Computed values

## ordered Cd0.5Zn0.5O in P-4m2, #115, -1.2% biaxial strain parallel to (001)
DFT (PBEsol) results
remark: without LO-TO splitting
top zone-centre optical mode: 505 cm⁻¹